Computed values

Within r²SCAN+rVV10, Fm-3m Cu(110) on P42/mnm RuO2(100) is found to have a work of separation of 1.92 J m⁻², a minimum distance across the interface d$_{min}$ of 1.93 Å and a ΔΦ (Cu relative to RuO$_2$) of -1.30 eV.
Within r²SCAN with HSE06 band edges, an AlZr/amorphous HfSiO$_4$ stack (remark: a learned potential made the glass; doubtful) is found to have a φ$_{Bp}$ of 4.86 eV.
the tetragonal Si$_3$Ge (112) [diamond structure (110)]/trigonal Mg$_3$Nb$_6$O$_{11}$ (11$\bar{2}$0) interface was studied in r²SCAN+rVV10, where its work of separation equals 1.75 J m⁻² and its minimum distance across the interface d$_{min}$ equals 1.70 Å.
Within r²SCAN+rVV10 with HSE06 band edges, cubic PrHg (110) deposited on cubic RbF (100) (remark: this method failed a lab check: a barrier's change between two metals on one substrate; 4f levels left out) is found to have a φ$_{Bn}$ of 0.367 eV and a φ$_{Bp}$ of 7.37 eV.
Within a dielectric-dependent hybrid + spin-orbit coupling, the β-Al$_{0.25}$In$_{0.5}$Ga$_{1.25}$O$_3$/β-Al$_{0.25}$In$_{0.25}$Ga$_{1.5}$O$_3$ interface, strained to β-Ga$_2$O$_3$ (010) is found to have a CBO (β-Al$_{0.25}$In$_{0.25}$Ga$_{1.5}$O$_3$ − β-Al$_{0.25}$In$_{0.5}$Ga$_{1.25}$O$_3$) of 0.315 eV, a calculated energy gap of β-Al$_{0.25}$In$_{0.5}$Ga$_{1.25}$O$_3$ of 4.58 eV and a calculated energy gap of β-Al$_{0.25}$In$_{0.25}$Ga$_{1.5}$O$_3$ of 5.02 eV.
orthorhombic YF$_3$ (010)/tetragonal Ba$_2$SnO$_4$ (001) was studied in r²SCAN+rVV10 with HSE06 band edges, where its VBO (YF$_3$ − Ba$_2$SnO$_4$) equals -5.98 eV and its CBO (YF$_3$ − Ba$_2$SnO$_4$) equals -0.0832 eV.
Within r²SCAN+rVV10, the hexagonal ZrB$_2$ (10$\bar{1}$1)/cubic Y$_2$O$_3$ (110) interface is found to have a minimum distance across the interface d$_{min}$ of 1.48 Å and an interfacial dipole shift of 2.60 eV.
Within r²SCAN+rVV10, the cubic CdS (110)/tetragonal ZnGeAs$_2$ (110) interface is found to have a work of separation of 1.35 J m⁻², a minimum distance across the interface d$_{min}$ of 2.33 Å and an interfacial dipole shift of 0.0178 eV.
the GaAs/Al$_{0.125}$Ga$_{0.875}$As$_{0.25}$P$_{0.75}$ interface, strained to GaAs (001) was studied in HSE06 + spin-orbit coupling, where its CBO (Al$_{0.125}$Ga$_{0.875}$As$_{0.25}$P$_{0.75}$ − GaAs) equals 0.109 eV, its VBO (GaAs − Al$_{0.125}$Ga$_{0.875}$As$_{0.25}$P$_{0.75}$) equals 0.274 eV, its calculated energy gap of GaAs equals 1.30 eV and its calculated energy gap of Al$_{0.125}$Ga$_{0.875}$As$_{0.25}$P$_{0.75}$ equals 1.69 eV.
the orthorhombic Rb$_2$P$_3$ (001)/tetragonal SnO$_2$ (110) interface was studied in r²SCAN+rVV10, where its work of separation equals 0.749 J m⁻², its minimum distance across the interface d$_{min}$ equals 2.73 Å and its interfacial dipole shift equals -4.38 eV.
Within r²SCAN with HSE06 band edges, a film of La on InP (100) (remark: this method failed a lab check: a barrier's change between two contacts on one III–V crystal; this method failed a lab check: a barrier's change between two nitrides or other such compounds on Si or Ge) is found to have a φ$_{Bn}$ of -0.0589 eV and a φ$_{Bp}$ of 1.39 eV.
Within r²SCAN+rVV10 with HSE06 band edges, rhombohedral TlBiTe$_2$ (11$\bar{2}$0)/cubic Si (110), lattice match 4 is found to have a VBO (TlBiTe$_2$ − Si) of -0.0725 eV and a CBO (TlBiTe$_2$ − Si) of -0.992 eV.